Simulation summary

Compound, Symmetry, Functional, Average volume per atom [Å^3/atom]
Ti2InC, R3m, GGA-PBEsol, 15
MgSc2Ir, "P4/mmm, tetragonal", PET-OMAD-S (machine-learned potential), 20